Calculated properties

SnInCu (space group R-3m), neutral H interstitial, 24-atom cell, from the pure elements
functional: OFR2
remark: doubtful: it includes the strain energy of another functional's geometry
defect formation energy: 0.77 eV

SnPd2Ca (space group P63/mmc), neutral Ca self-interstitial, 32-atom cell, from the pure elements
functional: hybrid DFT (HSE06)
remark: doubtful: it includes the strain energy of another functional's geometry
defect formation energy: 0.54 eV

Mo5V3N8 (space group P2/m), neutral vacancy on the vanadium sublattice (site 1 of 2), 32-atom cell, from the pure elements
functional: r²SCAN+rVV10
defect formation energy: 1.82 eV

Sn2GeTe4 (space group P-1), neutral Ge vacancy, 35-atom cell, from the pure elements
functional: PET-OMat-S (machine-learned potential)
defect formation energy: 0.39 eV

ordered Ge1.5Si3.5C (space group P3m1), neutral O interstitial, 36-atom cell, from the pure elements
functional: DFT (LDA)
remark: doubtful: it includes the strain energy of another functional's geometry
defect formation energy: -3.90 eV

TaSi2C3 (space group Cm), neutral Si self-interstitial, 36-atom cell, from the pure elements
functional: r²SCAN+SOC
remark: doubtful: it includes the strain energy of another functional's geometry
defect formation energy: 2.57 eV

Ga7Au2Ca3 (space group C2/m), neutral H interstitial, 36-atom cell, from the pure elements
functional: r²SCAN+rVV10
remark: doubtful: it includes the strain energy of another functional's geometry
defect formation energy: 0.33 eV

Zn3BeSeTe3 (space group Cm), neutral Se antisite on the Te site (next to 4 Zn), 32-atom cell, from the pure elements
functional: DFT-PBEsol
defect formation energy: -0.61 eV

HfTa2V3C6 (space group P4mm), neutral V vacancy (site 1 of 3), 48-atom cell, from the pure elements
functional: DFT-PBEsol
defect formation energy: 4.36 eV

AlSr3O (space group Pm-3m), neutral vacancy on the O sublattice, 40-atom cell, from the pure elements
functional: DFT-PBEsol
remark: doubtful
defect formation energy: 6.21 eV

Zn2CuNiPt2Ti2 (space group P-4m2), neutral vacancy on the Zn sublattice, 32-atom cell, from the pure elements
functional: DFT (r2SCAN)
remark: doubtful
defect formation energy: 1.96 eV

Sn2Ge7C3 (space group Cm), neutral vacancy on the Ge sublattice (site 1 of 7), 48-atom cell, from the pure elements
functional: DFT (LDA)
remark: doubtful: it includes the strain energy of another functional's geometry
defect formation energy: 2.33 eV

MoTiSe4 (space group Cm), neutral Mo antisite on the Ti site, 36-atom cell, from the pure elements
functional: PET-MAD-S 1.6 (machine-learned potential)
remark: doubtful: it includes the strain energy of another functional's geometry
defect formation energy: 0.83 eV

WTaSi (space group Pnma), neutral vacancy on the Si sublattice, 24-atom cell, from the pure elements
functional: r²SCAN+SOC
remark: doubtful: it includes the strain energy of another functional's geometry
defect formation energy: 2.41 eV

SnCu4Ba2Sb3 (space group P-4m2), neutral vacancy on the Ba sublattice, 30-atom cell, from the pure elements
functional: PET-OMAD-S (machine-learned potential)
defect formation energy: 3.59 eV

Cu5Pd6Ge (space group Immm), neutral vacancy on the Cu sublattice (next to 8 Pd), 24-atom cell, from the pure elements
functional: DFT (LDA)
remark: doubtful: it includes the strain energy of another functional's geometry
defect formation energy: 1.35 eV